Calculated properties

Crystal  Space group  Method  EBP − E_VBM (shifted) [eV]
tetragonal Zn2SiO4  I-42d, No. 122  derived from HSE06 and from an estimate of the branch point (r2SCAN)  4.042
chalcopyrite GaAlAs2  I-42d  derived from HSE06 and from an estimate of the branch point (r2SCAN+rVV10)  0.696
cubic Ca3AsBr3  Pm-3m, No. 221  derived from HSE06 and from an estimate of the branch point (r2SCAN)  0.734
Ca3GaAs3  Pnma  derived from HSE06 and from an estimate of the branch point (r2SCAN)  0.419
chalcopyrite MgGeAs2  -  derived from HSE06 and from an estimate of the branch point (r2SCAN+rVV10)  0.509